| Formula | Space group | Case | Functional | Result | expt. |
|---|---|---|---|---|---|
| YNiIr2B2 | No. 65 | - | DFT (r2SCAN) | mass density 12.19 g/cc; E_compound − E_competing phases 27 meV/atom; atomisation energy per atom 6.60 eV per atom; density of states at the Fermi level 0.30 per eV per atom | - |
| Pt3Ga2Si4 | No. 164 | - | DFT (r2SCAN) | mass density 9.47 g/cc; E_compound − E_competing phases -9 meV/atom; atomisation energy per atom 5.14 eV per atom; density of states at the Fermi level 0.20 per eV per atom | - |
| CaBe15S16 | I-43m | - | DFT (r2SCAN) | mass density 2.34 g/cc; E_compound − E_competing phases 81 meV/atom | - |
| RuIrSi | Pnma | - | DFT (r2SCAN) | mass density 13.45 g/cc; E_compound − E_competing phases 25 meV/atom; atomisation energy per atom 6.53 eV per atom; density of states at the Fermi level 0.60 per eV per atom | - |
| Ca5Pt2Bi | No. 140 | - | DFT (PBE) | mass density 5.79 g/cc; E_compound − E_competing phases -4 meV/atom; atomisation energy per atom 3.73 eV per atom; density of states at the Fermi level 0.69 per eV per atom | - |
| YZr4Si3 | No. 63 | - | DFT (r2SCAN) | mass density 5.53 g/cc; E_compound − E_competing phases 44 meV/atom; atomisation energy per atom 5.94 eV per atom; density of states at the Fermi level 0.42 per eV per atom | - |
| CsAuF6 (cesium hexafluoroaurate) | No. 156 | - | DFT (r2SCAN) | mass density 4.30 g/cc; E_compound − E_competing phases 21 meV/atom; atomisation energy per atom 2.83 eV per atom | - |
| Li3MgTaO5 | P-1 | - | DFT (r2SCAN) | mass density 5.42 g/cc; E_compound − E_competing phases 20 meV/atom; atomisation energy per atom 5.60 eV per atom | - |
| ThCu2As2 | No. 62 | nonmagnetic calculation | r2SCAN+rVV10 | mass density 9.11 g/cc; atomisation energy per atom 4.92 eV per atom; density of states at the Fermi level 0.087 per eV per atom | - |
| NiS2 (nickel disulfide) | No. 61 | nonmagnetic calculation | r2SCAN+rVV10 | mass density 4.22 g/cc; atomisation energy per atom 4.05 eV per atom; density of states at the Fermi level 0.112 per eV per atom | NiS2 (vaesite, pyrite type, Pa-3): density 4.45 g/cm³ (X-ray density from cell) |
| sphalerite-type cadmium telluride | - | - | r2SCAN+rVV10 | mass density 5.75 g/cc; E_compound − E_competing phases -287 meV/atom; atomisation energy per atom 2.43 eV per atom | density 5.87 g/cm³ (cubic, 300 K), cohesive energy 2.2 eV per atom |
| BaThB2C2 | C2/m | - | DFT (r2SCAN) | mass density 6.31 g/cc; atomisation energy per atom 6.23 eV per atom; density of states at the Fermi level 0.349 per eV per atom | - |
| Li3InO3 | No. 162 | - | DFT (r2SCAN) | mass density 4.35 g/cc; atomisation energy per atom 4.13 eV per atom | Li3InO3 (P-3c1): density 4.4 g/cm³ (single crystal, X-ray density, X-ray diffraction) |
| NaCuO2 (sodium cuprate(III)) | No. 12 | - | DFT (PBEsol) | mass density 4.26 g/cc | - |
| fergusonite lanthanum niobate | No. 15 | - | DFT (r2SCAN) | mass density 5.85 g/cc; E_compound − E_competing phases -84 meV/atom; atomisation energy per atom 7.05 eV per atom | density 5.906 g/cm³ (monoclinic, powder, X-ray density, XRD unit cell) |
| BaSnF6 (barium hexafluorostannate) | No. 166 | - | DFT (r2SCAN) | mass density 5.08 g/cc; atomisation energy per atom 4.69 eV per atom | - |